{"formula": "MgAg2SnTe4", "sg": "#39", "xc": "PBEsol+D3(BJ)", "remark": "doubtful: it includes the strain energy of another functional's geometry", "energy relative to the I-4 ordering [meV per atom]": 2.575}
{"formula": "AuAlSnSe4", "sg": "C2", "case": "C2 order", "xc": "B1WC", "remark": "doubtful: it includes the strain energy of another functional's geometry", "energy relative to the I-4 ordering [meV per atom]": 30.19}
{"formula": "Li2BeSiTe4", "sg": "#42", "xc": "PBEsol", "energy relative to the I-4 ordering [meV per atom]": 52.33}
{"formula": "Zn2SnGeP4", "sg": "#5", "case": "C2 ordered phase", "xc": "LDA", "remark": "doubtful: it includes the strain energy of another functional's geometry", "energy relative to the I-4 ordering [meV per atom]": 1.916}
{"formula": "CsRb2ReO4", "sg": "#112", "xc": "HSE06", "remark": "doubtful: it includes the strain energy of another functional's geometry", "energy relative to the I-4 ordering [meV per atom]": 3.439}